DFT results

GGA-PBEsol predicts that In₂AuAlSb₂P₂ [P1] (on the lattice of In2GaAlSb2P2) has a density of states within about 0.2 eV of the Fermi level of 0.556 states/eV per atom.

EAM (force field) gives TiMo4Al3 [I4/mmm] (remark: doubtful: the cell is unstable against strain in DFT) a bulk modulus of 99 GPa.

GGA-PBEsol gives In2BiP [P-4m2] a highest zone-centre vibration of the computed cell of 271.4 cm⁻¹ and an energy of mixing from InP and InBi in the F-43m structure of 77.55 meV/atom.

r²SCAN+SOC gives Mo₅Pt₃ [Cmmm] (on the lattice of Nb5Pt3) a density of states within about 0.2 eV of the Fermi level of 0.931 states/eV per atom.

optB88-vdW predicts that Cu₂GeSe₂Te [Imm2] has an energy of formation of -0.20 eV/atom.

rev-vdW-DF2 gives Ba₄NaCuO₆ [C2/m] (remark: doubtful) a mean electron mass of 4.28 m_e.

DFT-LDA gives Ta2Pd [I4/mmm] a density of states within about 0.2 eV of the Fermi level of 0.874 states/eV per atom and a mean Fermi velocity of 3.988 10⁵ m/s.

GGA-PBEsol gives ZrNb₂C₂ [Immm] a phonon-limited resistivity at 300 K of 16.5 μΩ cm.

BLYP+U gives HfTiN2O [I4mm] a lowest optical phonon at the zone centre (negative if imaginary) of 174.7 cm⁻¹, a mean electronic relative permittivity of 6.505 and a long-wavelength refractive index (mean over directions) of 2.550.

PBEsol+SOC predicts that VCu₂ [Immm] (on the lattice of VNi2) has a density of states within about 0.2 eV of the Fermi level of 0.812 states/eV per atom.

SevenNet-0 (machine-learned potential) predicts that K₂PdSe₂ [Cmc2₁] has a volume of 28.8 Å³/atom.

GGA-PBEsol gives HfPdAgZn [F4̄3m] an elastic constant C44 of 46.16 GPa, a Drude plasma energy (mean over directions) of 4.828 eV, a resistivity times mean free path, ρλ (mean over directions) of 11.12 10⁻¹⁶ Ω m² and a Poisson's ratio (Hill average) of 0.425.

r²SCAN gives SrBaPCl [P3m1] a volume of 36.5 Å³/atom.

GGA-PBEsol predicts that Cd₆S₅Se [P3̄m1] has a bulk modulus of 82 GPa.

HISS predicts that BaTa2O6 [P-31m] (+1.5% biaxial strain in the (11-20) plane) has a calculated smallest direct gap of 6.947 eV. Experimentally, unstrained BaTa2O6 (tetragonal, P4/mbm) has a band gap of 3.8 eV.

HSEsol gives TiSTe [P3̄m1] (-4.5% biaxial strain in the (0001) plane, other dimensions held) a calculated band gap of 0.00 eV.